Computed values

crystal & symmetry & method & result \\
\hline
BiF5 & C2/c & r2SCAN+D4 & magnetic moment 0.00 Bohr magnetons per atom \\
Cs$_{2}$PoF$_{6}$ & P31c & HSE & magnetic moment 0.00 Bohr magnetons per atom \\
Mn$_{4}$NF$_{5}$ & C2 & r2SCAN+U & maximum magnetic moment on an individual atom 3.99 Bohr magnetons; saturation magnetic polarisation J$_{s}$ 0.00 T; magnetic energy difference ΔE = E$_{other}$ − E$_{FM}$ (lowest-energy other order) -85 meV per magnetic atom \\
Fe$_{6}$Ni$_{2}$C & Fm$\bar{3}$m & r²SCAN & volume per atom 10.9 Å3/atom \\